Calculations on InPdLi2 (F-43m, no. 216) with LAK (remark: not checked against measurements) yield a ballistic conductance per unit area across the (001) plane of 0.859 ×10¹⁵ S/m², a ballistic conductance per unit area across the (110) plane of 0.819 ×10¹⁵ S/m², a ballistic conductance per unit area across the (111) plane of 0.843 ×10¹⁵ S/m² and an average Sharvin conductance per unit area over all plane orientations of 0.839 ×10¹⁵ S/m².
Calculations on the removal of one surface atom as SiF(g) on Si(111), with one H on each top Si atom, after adsorbing 0.9 HF per nm² (1.15 nm² cell) with RPBE//r²SCAN+rVV10 (remark: not checked against measurements; a rebuilt layer, which a real surface needn't reach; an upper bound) yield a minimum removal energy over the sites sampled, any ligands coming from the surface of 5.40 eV.
Calculations on In on C's site in 3C-SiC (F-43m) (charge +2, 3 unpaired electrons) with hybrid DFT (HSE06) (remark: its small supercell probably lowers the symmetry; from a small supercell, whose images affect the defect strongly) yield an In–Si distance to the 4 nearest Si neighbors of 2.34 Å and a spring constant along the In–Si axis for each of the 4 nearest Si atoms of 12.9 eV/Å².
Calculations on IrO2I⁺ formation from gas-phase IrO2I2 (e⁻ + IrO2I2 → IrO2I⁺ + I + 2e⁻) with r²SCAN-D4//ωB97X-D3(BJ) (remark: not checked against measurements) yield a thermodynamic threshold (T = 0 K) of 10.28 eV.
With DFT (r2SCAN), we obtain for Se replacing O (SeO) in α-Al2O3 (total magnetization (μB): 1 for q = +1, 0 for q = 0) (remark: one charge is never the lowest (negative U); this method missed its lab check) an ε(0/+) − E_v of 1.65 eV and an E_c − ε(0/+) of 5.50 eV.
Calculations on methoxo(methyl)bis(methylcyclopentadienyl)hafnium adsorbed on a full inhibitor layer of butylphosphonic acid (bound by BuPO3H2 → PC4H10O3* + ½ H2; 5.7 per nm²) on bare (0001) face of ruthenium (surface cell area 1.57 nm²) with rev-vdW-DF2//r²SCAN+rVV10 (remark: not checked against measurements; the reference layer relaxed to a lower form) yield an adsorption energy of the intact molecule, negative when bound of -0.59 eV.
Calculations on the first intermediate in the aqueous cleavage of the Si-Si bond of SiH(OSiH3)2-SiH3 (a cluster model of silicon's native oxide) by F⁻ (3 further explicit waters, etchant at 1 mol/L, associative path; at this point: adduct) with ωB97M-V/SMD//B3LYP-D4 yield a WBI of the Si–Si bond to the leaving group of 0.90, an IAO net charge q(Si) of the central atom of 1.25 e, an intrinsic atomic orbital (IAO) charge of the departing silicon of 0.28 e and a Si–F Wiberg index for the newly created bond of 0.38.
With ωB97M-V//ωB97X-D3(BJ), we obtain for the gas-phase dissociative electron attachment e⁻ + ZrCl(OMe)2 → ZrCl(OMe)⁻ + OCH3 (remark: not checked against measurements) a thermodynamic threshold (T = 0 K) of 4.08 eV.
Calculations on atomic oxygen adsorbed on the (111) surface of Ni (Fm-3m, no. 225) (unreconstructed vicinal (557), A-type steps, 12.0 Å terraces, one O per 7.3 Å of step, O in an fcc site at the step, bound to 1 edge and 2 terrace Ni atoms) with DFT (PBEsol) (remark: not checked against measurements; on a coarse k-mesh; may be a saddle) yield an energy relative to the most stable step site of 0.23 eV.
Calculations on a 5-atom Au cluster on θ-TaN(0001) with a full layer of NH in the sites of the next N (unreacted with the surface) with RPBE (remark: the same calculation in r2SCAN+rVV10 missed its lab check; a larger cell may hold a lower, longer shape; the program warned about an electronic state; an idealized termination) yield an energy of the heaped or upright form less the flat-lying form of 0.50 eV.
With hybrid DFT (HSE06), we obtain for an intact H2 molecule in the interstitial space of amorphous In–Ga–Zn oxide (In/Ga/Zn = 3/1/1) (void-adjacent site average, E_F = E_CBM, vs. H2(g)) (remark: a learned potential made the glass; not checked against measurements) a formation energy of molecular H2 (q = 0) of 0.21 eV.
With HSE06-D3(BJ)//r²SCAN+rVV10, we obtain for the reaction O-[C4H12NSi]* + MoOCl4 → O-MoCl4(O[C4H12NSi])* at a full inhibitor layer of bis(dimethylamino)dimethylsilane (bound by SiMe2(NMe2)2 + H* → SiC4H12N* + C2H7N; 2.1 per nm²) on amorphous SiO2 surface with an OH density of 4.1 nm⁻² (surface cell area 1.45 nm²) (remark: not checked against measurements; one patch of a glass that a learned potential made; the slab has a lower form) a reaction energy to the adsorbed products, relative to the separated reactants of 0.19 eV.
With r²SCAN with spin–orbit coupling, we obtain for CaF2-type Al2Pt (remark: not checked against measurements) a squared free-carrier (Drude) plasma energy of 59.4 eV².
Calculations on BiAg2O3 (Pnna, no. 52) (r2SCAN-optimized geometry with lattice parameters a < b < c) with r²SCAN with spin–orbit coupling + Boltzmann transport with a constant mean free path (remark: not checked against measurements; its Fermi surface is small, so slight doping could change this greatly) yield a relative resistivity change in a transverse magnetic field (orbital effect, averaged over three axes, B times mean free path of 100 T nm) of 6.1 %, a relative resistivity change in a transverse magnetic field (orbital effect, averaged over three axes, B times mean free path of 1000 T nm) of 150 %, a relative resistivity change from orbital motion in a longitudinal magnetic field, averaged over three axes at Bℓ = 100 T nm of 3.2 % and a relative resistivity change from orbital motion in a longitudinal magnetic field, averaged over three axes at Bℓ = 1000 T nm of 39 %.
With ωB97M-V/C-PCM//B3LYP-D4, we obtain for Si–O bond cleavage at SiF2-O in the SiF2O(SiH2O) ring (a cluster model of strained SiO2) by HF in aqueous solution (associative attack at 1 molar etchant, with 3 more water molecules included explicitly) (remark: this method missed its lab check) a Gibbs free energy of association of the separated reactants into the reactant complex at 25 °C of 35.5 kJ mol⁻¹, a Gibbs free energy of the first intermediate (adduct) relative to the separated reactants at 25 °C of -16.7 kJ mol⁻¹, a ΔG(isolated reactants → TS2) at 25 °C (Si-F formation and 2 H transfers in TS2) of 18.2 kJ mol⁻¹, a free energy of intermediate 2 (an adduct) with respect to the isolated reactants at 25 °C of -43.2 kJ mol⁻¹, an Int3 adduct free energy vs. free reactants (25 °C) of -51.9 kJ mol⁻¹ and a G_rel of the 3rd TS (Si-O bond-breaking step, T = 25 °C, zero at isolated reactants) of -42.4 kJ mol⁻¹.
Calculations on the Si–O bond-breaking step in the wet etching of SiO2 (modeled by the Si(OH)F2-OSiH3 cluster) by aqueous HF with acetic acid (3 more waters included explicitly, 1 mol dm⁻³ etchant with its components already associated, proceeds associatively) with ωB97M-V/SMD//B3LYP-D4 (remark: this method missed its lab check; no saddle was found, so a constrained structure stands in for it; in ωB97M-V/SMD it lies below a neighboring minimum, so is no barrier from that side) yield a G_rel of the 3rd TS (Si-O bond-breaking step, T = 25 °C, zero at isolated reactants) of 21.3 kJ mol⁻¹.
With DFT (r2SCAN), we obtain for an O atom (bonded to 1 In, 1 Ga and 1 Zn; 3.27 Å from the defect) at interstitial H (charge +1; as a hydroxyl; nearest metals Ga at 2.4 Å, Zn at 2.7 Å, Zn at 2.9 Å, Zn at 2.9 Å and Ga at 3.1 Å) in InGaZnO4 in a low-density amorphous state at 5.24 g/cm³ (remark: such values missed their lab check; a learned potential made the glass) a ¹⁷O quadrupole coupling constant (C_Q) of 5.05 MHz and a quadrupolar asymmetry parameter η_Q of 0.49.
Calculations on the gas-phase dissociation CHF2I → CHF2 + I with CCSD(T)//ωB97X-D3(BJ) (remark: not checked against measurements) yield a bond dissociation energy at 0 K of 2.19 eV.
Calculations on an O vacancy with added H near the interface of amorphous SiO2 on amorphous InGaZnO4 (1.3 Å into the amorphous InGaZnO4 from interface 1) with DFT (r2SCAN) (remark: one site in one model; the passivant doesn't stay bonded at the defect; this method missed its lab check) yield an equilibrium O-H bond length, charge state +3 of 0.980 Å, a harmonic O-H stretch frequency at charge +3 of 3430 cm^-1, an O-H stretch wavenumber with anharmonic correction, charge +3 of 3159 cm^-1, a harmonic O–D stretching frequency, charge state +3 of 2497 cm^-1 and an anharmonic O-deuterium stretching vibrational frequency in the +3 charge state of 2355 cm^-1.
With B2GP-PLYP-D3(BJ)//ωB97X-D3(BJ), we obtain for the gas-phase dissociative electron attachment e⁻ + SnCl3I → SnCl3 + I⁻ (remark: not checked against measurements) a thermodynamic threshold (T = 0 K) of -0.46 eV.
Calculations on a Ga atom (bonded to 5 O; to 6 O without the defect; 2.16 Å from the defect) at an O vacancy holding one H (charge -1; as H on metal; the missing O was bonded to 4 Ga; nearest metals Ga at 1.7 Å, Ga at 2.0 Å, Ga at 2.2 Å, Ga at 2.2 Å and Ga at 3.3 Å) in amorphous In-Ga oxide (In:Ga = 1:2) with DFT (r2SCAN) (remark: not checked against measurements; a learned potential made the glass; it may ionize in a larger cell; metals trap two of the electrons, and in HSE06 such forms are almost never as stable as charge +1; without the cell's charged background, about 0.2 eV higher per unit of positive charge; with the core hole its sign may differ) yield an initial-state Ga 1s core-level shift (CLS) from the mean Ga binding energy in the defect-free film of 0.14 eV and a defect-induced initial-state shift in the Ga 1s binding energy of the same atom of 0.26 eV.
Calculations on ligand substitution in aqueous medium according to [Ni(C2H3O2)(H2O)5]⁺ + C2H3O2⁻ → [Ni(C2H3O2)2(H2O)3] + 2 H2O (ligand, in any protonation state: acetate) with LC-ωPBE-D3(BJ)/SMD//B3LYP-D4 with no outer waters (remark: the same calculation in ωB97M-V/SMD missed its lab check; the method's mean absolute error on like measurements is 8.8 log units) yield a common logarithm of the equilibrium binding constant at 25 °C of 6.6.
With DFT (r2SCAN), we obtain for a random diamond-cubic Si0.833Ge0.167 alloy an a-axis length of 5.478 Å, an average bond length between germanium atoms of 2.438 Å, an average Ge-Si nearest-neighbor distance of 2.396 Å and an average bond length between silicon atoms of 2.360 Å.
Calculations on the reaction Hf(NMe2)* + F* + Ga(NMe2)3(g) → Hf(NMe2)2* + GaF(NMe2)2(g) at a top Hf atom (originally bonded to already come out onto the surface, 6.3 Å from its site, and has 6 F) on fluorinated m-HfO2(-111) with 18.3 F/nm² (reconstructed surface, 1.31 nm² cell) with RPBE//r²SCAN+rVV10 (remark: not checked against measurements; the surface has many rebuilt forms, and lower ones may exist; the surface is metastable, as it has a lower form) yield a reaction energy ΔE for taking up the ligand of 0.77 eV.